Q: What does MACE-MPA-0 (machine-learned potential) give for MnFe2Pt2Pd5 (space group P4/mmm)?
A: The bulk modulus is 182 GPa.

Task: estimate the DFT (r2SCAN) result for Hf2MnIr2NiAl2 (space group P-4m2).
Answer: bulk modulus 206 GPa

Q: What does hybrid DFT (HSE06) give for Ta2Nb3Pd (space group Cmmm)?
A: The bulk modulus is 194 GPa.

Q: What does MACE-MPA-0 (machine-learned potential) give for Ir3Co5 (space group Pmm2)?
A: The bulk modulus is 249 GPa.

Q: What does DFT (r2SCAN) give for Ti6MoCu (space group Pmmm)?
A: The bulk modulus is 127 GPa.

Q: What does PET-OMAD-S (machine-learned potential) give for LiCN (space group Pnma)?
A: The bulk modulus is 7 GPa.

Q: What does MACE-MPA-0 (machine-learned potential) give for VRh6In (space group P4/mmm)?
A: The bulk modulus is 221 GPa.

Task: estimate the DFT (PBEsol) result for KInTe (space group Cmcm).
Answer: bulk modulus 21 GPa

Q: What does DFT (PBEsol) give for Pt2Ag3 (space group I4/mmm)?
A: The bulk modulus is 175 GPa.

Task: estimate the DFT (PBEsol) result for NaCl-type GaN.
Answer: bulk modulus 232 GPa
As measured, it has a bulk modulus of 208 GPa (rock salt, high-pressure phase, bulk sample, high-pressure X-ray diffraction).

Q: What does DFT (PBEsol) give for VMo3 (space group Fm-3m) (pressure: 5 GPa)?
A: The bulk modulus is 283 GPa.

Task: estimate the MACE-MPA-0 (machine-learned potential) result for Zr3Pd4Si4 (space group Immm).
Answer: bulk modulus 162 GPa

Task: estimate the BEEF-vdW result for Rb2TaBr6 (space group Fm-3m).
Answer: bulk modulus 11 GPa

Task: estimate the GAM result for Hg3STe2 (space group P3m1).
Answer: bulk modulus 29 GPa

Task: estimate the DFT (r2SCAN) result for NbIr3 (space group P63/mmc).
Answer: bulk modulus 338 GPa

Task: estimate the DFT (r2SCAN) result for Cr4Zn2CO (space group P-3m1) (remark: not the ground state; doubtful).
Answer: bulk modulus 195 GPa

Task: estimate the DFT (PBEsol) result for LaLi5 (space group F-43m).
Answer: bulk modulus 18 GPa

Q: What does DFT (r2SCAN) give for K2GaH5 (space group P4/mmm)?
A: The bulk modulus is 22 GPa.

Task: estimate the DFT (PBEsol) result for FePd2PtNi4 (space group Pmmm).
Answer: bulk modulus 221 GPa

Q: What does DFT (r2SCAN) give for TiIrCuIn (space group F-43m) (in the unit cell of ZrIrCuIn)?
A: The bulk modulus is 114 GPa.

Task: estimate the rVV10 result for In3Se4 (space group R-3m).
Answer: bulk modulus 40 GPa

Task: estimate the SevenNet-0 (machine-learned potential) result for Cd3ZnS2Te2 (space group P3m1).
Answer: bulk modulus 41 GPa

Q: What does MACE-MPA-0 (machine-learned potential) give for TlRbLa2O4 (space group P-6m2)?
A: The bulk modulus is 65 GPa.

Q: What does rVV10 give for C5H8BrIN2OTe (space group P-1)?
A: The bulk modulus is 15 GPa.